With harmonic transition-state theory on rev-vdW-DF2, we obtain for the dissociation of adsorbed Si3H8 into adsorbed SiH3SiHSiH3 and H on the Br-covered, Si-terminated Mo3Si(110) surface (7.4 Br nm⁻²) (in-plane cell area 1.35 nm²) (remark: this method missed its lab check on clean surfaces' barriers; the saddle has no imaginary mode on a rigid slab) a log10 of the reaction probability per collision from the gas (300 °C, if the layer doesn't block it) of -11.7.
With harmonic transition-state theory on RPBE//rev-vdW-DF2, we obtain for CH3CH2I(ads) → CH2CH2I(ads) + H(ads) on Ir(111) at a F precoverage of 11.6 nm⁻² (in-plane cell area 1.03 nm²) (remark: any barrier to entering the layer is left out) a log10 of the reaction probability per collision from the gas (300 °C, if the layer doesn't block it) of -8.1.